At the r²SCAN with half a core hole level, an O atom (neighbours Ga at 2.01 Å (which has 6 O), In at 2.17 Å (6 O), Zn at 2.22 Å (5 O), In at 2.26 Å (5 O)) in amorphous In-Ga-Zn oxide (In:Ga:Zn = 2:1:2) (defect-free, quenched sample 4, 1 eV broadening, energy scale calibrated to ZnO's measured peak) (remark: not checked against measurements; a learned potential made the glass) shows a maximum cross-section σ_max of the 1st of 3 O K-edge absorption peaks of 1.15 Mb, an O K-edge absorption cross section at the 2nd of 3 peaks of 0.97 Mb and an O K-edge absorption cross section at the 3rd of 3 peaks of 0.42 Mb.

According to ωB97X-D3(BJ), gaseous CoMe2 (name: dimethylcobalt) has a ZPVE of 1.882 eV.

At the HSE06 on r²SCAN+rVV10 geometries level, an isolated slab with 6 metal-atom layers built from bulk P42/nmc ZrO2 in the (110) orientation (indexed on a 3.6 × 3.6 × 5.2 Å cell, with 1 × (3 O replaced by 2 N) on each face per 26 Å² cell) (remark: not checked against measurements) shows a polymorph energy of the bulk from which the slab was cut, measured from the monoclinic (P21/c) bulk of 95.3 meV per cation.

According to LC-ωPBE-D3(BJ)/SMD//B3LYP-D4, the HBr + InCl2(PH2)(H2O) reaction yielding PH3 + InBrCl2(H2O) in water (undissociated molecules at 1 mol/L in pure water, no explicit solvent) (remark: checked against only a few measurements) has a ΔG_rxn at 25 °C of -64.9 kJ/mol.

According to r²SCAN + T-matrix and Boltzmann transport, C replacing Mg in rock-salt magnesium monoxide (charge -2, 2 unpaired electrons, C relaxed off the site, like an interstitial beside a vacancy, no free-carrier scattering) (remark: this method missed its lab check on dopants that give free carriers; the defect's scattering is probably a little low; leaves out scattering by the defect's spin or reorientation) has a lattice heat conductivity for 1 × 10¹⁷ defects per cubic centimetre at 300 K of 53.7 W/(m K), a kL (300 K, defect conc. 1e18 cm⁻³) of 53.3 W/(m K), a phononic thermal conductivity at 300 K with 1 × 10¹⁹ defects per cubic centimetre of 49.5 W/(m K), a lattice contribution to the thermal conductivity at 300 K with 1 × 10²⁰ defects per cm³ of 32.0 W/(m K) and a κph (T = 300 K, n_def = 1 × 10²¹ cm⁻³) of 11.7 W/(m K).

At the rev-vdW-DF2//r²SCAN+rVV10 level, the reaction Al* + F* + HCl(g) → AlCl* + HF(g) at a top Al atom (originally bonded to 2 O and 2 F) on a-Al2O3 with 7.2 F/nm² (1.11 nm² cell) (remark: not checked against measurements; one patch of a glass that a learned potential made; the surface is metastable, as it has a lower form) shows a ΔE of ligand uptake of 0.24 eV.

At the r²SCAN+rVV10//rev-vdW-DF2 level, MoO2Br2* dissociation to MoO2Br* + Br* on NH/Mo(110) with 10.7 NH species/nm² (1.12 nm² cell) (remark: the same calculation in rev-vdW-DF2 missed its lab check on clean surfaces' barriers; the layer rearranges into a higher form than its reference, and a lower one may exist; the barrier may be far too high, as the path may not begin at the reactant's lowest pose; the saddle has no imaginary mode on a rigid slab) shows an ETS − EIS, with the adsorbed reactant as initial state of 0.87 eV.

At the a collision-limit estimate on PBE0-D3(BJ) level, the gas-phase reaction SeH(tBu) → SeH + tBu (remark: not checked against measurements) shows a log10 k∞ (s⁻¹), upper bound, 200 °C of -7.9, a log10 k∞ (s⁻¹), upper bound, 300 °C of -3.4 and a log10 k∞ (s⁻¹), upper bound, 400 °C of -0.2.

According to r²SCAN+rVV10//rev-vdW-DF2, the reaction HCOOH* → HCO* + OH* on Ru(0001) precovered with 1.9 (EtCp) per nm² (1.59 nm² cell) (remark: the same calculation in rev-vdW-DF2 missed its lab check on clean surfaces' barriers) has an ETS − EIS, with the adsorbed reactant as initial state of 0.22 eV.

According to ωB97M-V/SMD//B3LYP-D4, the aqueous cleavage of the Si-O bond of Si(OSiH3)F2-OSiH3 (a cluster model of SiO2) by HF with acetic acid (3 further explicit waters, etchant at 1 mol/L, its parts already together, associative path) (remark: this method missed its lab check) has an electronic complexation energy (reactant complex minus separated reactants) of -35.0 kJ/mol, an electronic energy of the first transition state (Si-F bond formation) relative to the separated reactants of -38.6 kJ/mol, an adduct-intermediate electronic energy measured from the reactants at infinite separation of -64.9 kJ/mol, a relative electronic energy of transition state 2 (Si-O scission and H transfer, separated reactants as zero) of -30.6 kJ/mol and a product complex (PC) electronic energy relative to infinitely separated reactants of -46.8 kJ/mol.

At the DFT-HSE06 level, the complex formed by antisite Zn on the Ga sublattice and antisite Zn on the Ga sublattice in InGaZnO4 (indium gallium zinc oxide) (P2/m) (Ga and Zn ordered in rows, charge +1, spin 3/2, about Cs symmetry, nucleus: Ga with 5 O at 1.84 to 2.15 Å, 3.97 Å from the atom with the most spin, mean of 2 alike) shows a Voronoi atomic spin population ρ of -0.010 electrons, a s-orbital spin population in the atom's PAW sphere of -0.004 electrons, a net p-electron spin within the atom's projector augmented-wave sphere of -0.009 electrons and a d-projected spin magnetization within the atom's PAW sphere of -0.001 electrons.

According to optB88-vdW//rev-vdW-DF2, the formation of Al(N(CH3)2)2* and Me-amd* from Al(N(CH3)2)2(Me-amd)* on an Al3Sc(111) slab terminated by aluminum and scandium (Me-amd: N,N'-dimethylacetamidinate) (remark: the same calculation in rev-vdW-DF2 missed its lab check) has an ETS − EIS, with the adsorbed reactant as initial state of 0.33 eV and an apparent activation barrier, referenced to the gas-phase reactant of -1.61 eV.

According to PBE0-D3(BJ) on r²SCAN+rVV10 geometries, the reaction Al-O + H2O → Al-OH + H-O of one molecule with one Al-O bond in amorphous Al2SiO5 (lowest found in a search over such bonds) (remark: the same calculation in r2SCAN+rVV10 missed its lab check on reaction energies; a learned potential made the glass; the search is unsure in glasses with a metal; the attacked bond doesn't fully break) has an E(product) − E(empty glass) − E(free molecule) of -1.74 eV.

At the HSE06+D3(BJ) level, an interstitial H atom close to the interface of amorphous HfO2 with single-layer WSe2 (0.4 Å into the monolayer WSe2 from interface 1, bonded to 1 O at charge +1, bonded to 1 Hf at charge -1) (remark: one site in one model; one charge is only metastable; its depth differs with its charge; this method missed its lab check) shows a defect level (0/-1) above EV of a-HfO2 of 2.23 eV and a separation between the amorphous HfO2 conduction-band edge and the 0/-1 trap level, EC − Et of 3.33 eV.

According to PBEsol ΔSCF on r²SCAN geometries, substitutional Ti in diamond-cubic germanium (Fd-3m) (at the measured lattice, charge 0, atom: Ge with 3 Ge at 2.45 Å and 1 Ti at 2.52 Å, 2.5 Å from the defect) (remark: such values missed their lab check; one k-point can split like atoms by about 0.3 eV; less sure, as charge may have moved towards the hole) has a ΔEB(Ge 2p) relative to the perfect crystal of -0.47 eV.

According to HSE06 on r²SCAN geometries, an In atom (bonded to 5 O and 1 H; to 6 O without the defect; 2.08 Å from the defect) at an O vacancy holding two H (charge 0; as two H on metals; the missing O was bonded to 3 In and 1 Zn; nearest metals In at 2.1 Å, Zn at 2.1 Å, In at 2.2 Å, In at 2.6 Å and Zn at 2.9 Å) in In-Zn-O in the amorphous phase (In:Zn at. ratio 1:3) (remark: such values missed their lab check, which had only other elements; a learned potential made the glass) has a QCC C_Q for In-115 of 218 MHz.

According to PBE0-D3(BJ)//ωB97X-D3(BJ), the gas-phase dissociative electron attachment e⁻ + Si(SiH3)Cl → Si(SiH3) + Cl⁻ (remark: not checked against measurements) has a thermochemical threshold at 0 K of 0.76 eV.

At the transition-state theory on r²SCAN+rVV10 level, the reaction HfCp(NMe2)3 → C11H22HfN3* + H* (by C-H scission; HfCp(NMe2)3 = (cyclopentadienyl)tris(dimethylamido)hafnium) at a full inhibitor layer of trichloro(propyl)silane (bound by Si(nPr)Cl3 → SiC3H7Cl2* + Cl*; 2.0 per nm²) on clean Cu(111) (1.48 nm² cell, gas at 10 Pa) (remark: not checked against measurements; a product has no bond to the surface, and might desorb; assumes that the H is carried off; the inhibitors move aside, over an unknown barrier; with estimated vibrations) shows a log10 of the net rate per site in s⁻¹ at 150 °C, ignoring competing reactions of -2.3, a log10 of the net rate per site in s⁻¹ at 250 °C, ignoring competing reactions of -2.3 and a log10 of the net rate per site in s⁻¹ at 350 °C, ignoring competing reactions of -2.4.

At the PBEsol on HSE06 geometries level, N on O's site in Si2N2O (Cmc21) (charge +1, spin 1, about Cs symmetry, nucleus: N with 3 Si at 1.70 to 1.74 Å, 2.71 Å from the atom with the most spin, mean of 2 alike) (remark: HSE06, which gave the structure, may spread the hole too far) shows an isotropic ¹⁴N hfcc of 2.94 MHz, a ¹⁴N dipolar HFCC A_dip (A∥ = A_iso + 2A_dip) of 2.47 MHz, an e²Qq/h (¹⁴N) of -1.49 MHz and a Voronoi atomic spin population ρ of 0.097 electrons.

At the RPBE ΔSCF on r²SCAN+rVV10 geometries level, a surface Al atom (bonded to 6 Ru and 3 Al, and to Cl of the adsorbate; level with the adsorbate-free surface's top heavy atom) beside reacted HfCl4 (split into Cl3Hf (on Al and Ru) and Cl (on Al and Ru)) on bare RuAl (110) substrate (coverage 1.00 per nm²) (remark: its lab check passed, but had no case like this; other products may be lower) shows an Al 2p3/2 chemical shift referenced to the substrate's own Al 2p3/2 line of 0.77 eV.

According to DD-r²SCAN, substitutional Au in diamond cubic elemental silicon (Fd-3m) (in its lowest form at each charge) (remark: the spin is unsure) has a relaxation volume for q = +1, EF at the VBM of 2.4 Å3, a ΔV_rel (q = +1, EF = EC) of -0.3 Å3, a min. slope of formation energy vs. (001) biaxial tensile strain across orientational variants of the defect, q = +1, EF = VBM of -101 meV/%, an upper bound over defect orientations of the formation energy change per unit tensile biaxial strain in the (001) plane, charge +1, Fermi level at VBM of 146 meV/%, a strain sensitivity of the defect formation energy under [110] uniaxial tensile stress, signed minimum over orientations (q = +1, Fermi level at VBM) of -47 meV/% and a maximum strain derivative of the defect formation energy over orientations, uniaxial tension along [110], charge state +1, Fermi level at the VBM of 68 meV/%.

According to PBEsol on HSE06 geometries, a Si dangling bond (backed by two Si and one O) (charge 0; spin moment 1 μB; 0.4 Å into the Si from the Si/SiO2 interface at the channel's upper face; nearest its centre are Si at 0.0 Å, O at 1.7 Å and Si at 2.3 Å) in a stack of HfO2/nitrided SiO2 on Si(001) (remark: atoms' shifts narrowly missed their lab check; one small model of the interface) has a mean initial-state Si 2p core-electron binding energy shift (ΔCEBE) induced by the defect on 2 atoms lying 4.1 Å from its centre of 0.01 eV and a mean initial-state O 1s core-electron binding energy shift (ΔCEBE) induced by the defect on 2 atoms lying 4.1 Å from its centre of 0.01 eV.

According to r²SCAN+rVV10, the reaction In(CH3)3(g) + H* → In(CH3)2* + CH4(g) (exchange with a surface group; the molecule's C atom bonds to the surface group's H atom, and the rest of the molecule stays on the surface) at a surface Ga atom on hydrogen-terminated GaN(0001) surface (H on three top atoms in four, 1.05 nm² cell) (remark: not checked against measurements; other bonds change too; the product isn't quite the equation's) has a reverse barrier from the adsorbed products of 0.96 eV.

At the r²SCAN-D4/SMD//B3LYP-D4 level, the aqueous cleavage of the Si-O bond of Si(CH2CH2CF3)(OH)2-OSiH3 (a cluster model of a low-k film or a silane's monolayer) by F⁻ (3 further explicit waters, etchant at 1 mol/L, associative path) (remark: this method missed its lab check) shows a Δ‡G at 25 °C (greatest increase from the reactants or any preceding local minimum) of 57.5 kJ/mol and a decadic logarithm of the Eyring–Polanyi rate per bond in s⁻¹ at 25 °C with etchant at 1 mol dm⁻³ of 2.7.